First-principles data

Compound, System, Method, Result
Br-precovered Mo(321) (7.2 Br per nm²) with adsorbed NH2, slab area 1.11 × 10⁻¹⁴ cm² per cell, rev-vdW-DF2, "d_min(N–Mo), adsorbate N to surface Mo 2.12 angstrom; d_N–H of the adsorbed species 1.03 angstrom"
"initially bare Al(100), then modified (added O: 0.8 per nm²)", "recoil ejection of O from the surface, kick along the outward normal to the O atom, which has 3 O-Al bonds to the surface and is outermost, 1.27 nm² cell at 0 K, one trajectory after a recoil of 9.129 eV", r²SCAN molecular dynamics, strongest attractive force pulling the oxygen atom back towards the surface 4.88 eV/Å; O height change z − z0 at the peak restoring force 0.98 angstrom; polar emission angle as the O comes clear of the surface 15 degrees; tangential kinetic energy of the oxygen atom as it breaks free of the surface 0.06 eV; instantaneous kinetic energy of the substrate atoms as the O breaks clear 0.38 eV; largest substrate-atom displacement u_max at the instant the emitted O gets clear 0.68 angstrom